[GGA-PBEsol] TiGaAl2 (No. 139): lowest optical phonon frequency at Γ (imaginary shown as negative) = 138.9 cm⁻¹, phonon-limited basal-plane resistivity at room temperature = 9.656 micro-ohm cm, phonon-limited resistivity along the c axis at room temperature = 11.19 micro-ohm cm, dimensionless electron–phonon coupling λ_el-ph = 0.176, electronic mean free path at room temperature = 14.70 nm
[PET-OMat-S (machine-learned potential)] Sc2HfGa5 (No. 107): lowest optical phonon frequency at Γ (imaginary shown as negative) = 55.61 cm⁻¹
[GGA-PBEsol] ordered RbAl0.25Ga0.75Si0.5Ge0.5 (No. 44), +2.4% axial strain along [001] at fixed cross-section: lowest optical phonon frequency at Γ (imaginary shown as negative) = 43.69 cm⁻¹
[GGA-PBEsol] Ge3N4 (I-43d): lowest optical phonon frequency at Γ (imaginary shown as negative) = 143.6 cm⁻¹, average lattice thermal conductivity at room temperature = 64.57 W/(m·K), orientation-averaged phonon thermal conductivity at room temperature for isotopically pure material = 73.06 W/(m·K)